compound	functional	remark	result
amorphous Hf91Zr9 oxynitride with 7% N	r2SCAN+rVV10	a learned potential made the glass; this method failed its lab check; its conductivities tend to be low	Allen-Feldman thermal conductivity (100 K) 0.425 W/(m K); Allen-Feldman thermal conductivity (150 K) 0.585 W/(m K); Allen-Feldman thermal conductivity (200 K) 0.709 W/(m K); Allen-Feldman thermal conductivity (250 K) 0.800 W/(m K); Allen-Feldman thermal conductivity (400 K) 0.948 W/(m K); Allen-Feldman thermal conductivity (500 K) 0.994 W/(m K)
glassy SnO2-In2O3-MgO (20.5 mol% MgO and 13.6 mol% In2O3, balance SnO2)	r2SCAN+rVV10	a learned potential made the glass; this method failed its lab check; its conductivities tend to be low	Allen-Feldman thermal conductivity (100 K) 0.441 W/(m K); Allen-Feldman thermal conductivity (150 K) 0.599 W/(m K); Allen-Feldman thermal conductivity (200 K) 0.710 W/(m K); Allen-Feldman thermal conductivity (250 K) 0.787 W/(m K); Allen-Feldman thermal conductivity (400 K) 0.907 W/(m K); Allen-Feldman thermal conductivity (500 K) 0.943 W/(m K)
non-crystalline Hf0.39Zr0.36La0.25O1.875	r2SCAN+rVV10	a learned potential made the glass; this method failed its lab check; its conductivities tend to be low	Allen-Feldman thermal conductivity (100 K) 0.425 W/(m K); Allen-Feldman thermal conductivity (150 K) 0.588 W/(m K); Allen-Feldman thermal conductivity (200 K) 0.706 W/(m K); Allen-Feldman thermal conductivity (250 K) 0.789 W/(m K); Allen-Feldman thermal conductivity (400 K) 0.916 W/(m K); Allen-Feldman thermal conductivity (500 K) 0.953 W/(m K)
non-crystalline Sn0.12Ge0.35S0.53	r2SCAN+rVV10	a learned potential made the glass; this method failed its lab check; its conductivities tend to be low	Allen-Feldman thermal conductivity (600 K) 0.235 W/(m K)
amorphous Si56Mg44 oxide	r2SCAN+rVV10	a learned potential made the glass; this method failed its lab check; its conductivities tend to be low	Allen-Feldman thermal conductivity (600 K) 1.27 W/(m K)
non-crystalline Hf0.33La0.26Al0.24Y0.17O1.665	r2SCAN+rVV10	a learned potential made the glass; this method failed its lab check; its conductivities tend to be low	Allen-Feldman thermal conductivity (600 K) 0.917 W/(m K)
amorphous Al51Si49 oxynitride with 43% N	r2SCAN+rVV10	a learned potential made the glass; this method failed its lab check; its conductivities tend to be low	Allen-Feldman thermal conductivity (600 K) 1.61 W/(m K)
non-crystalline Si-N-H (34 at.% N and 30 at.% H, balance Si, ρ = 2.530 g/cm³)	r2SCAN+rVV10	a learned potential made the glass; this method failed its lab check; its conductivities tend to be low	Allen-Feldman thermal conductivity (100 K) 0.388 W/(m K); Allen-Feldman thermal conductivity (150 K) 0.588 W/(m K); Allen-Feldman thermal conductivity (200 K) 0.740 W/(m K); Allen-Feldman thermal conductivity (250 K) 0.858 W/(m K); Allen-Feldman thermal conductivity (400 K) 1.08 W/(m K); Allen-Feldman thermal conductivity (500 K) 1.16 W/(m K)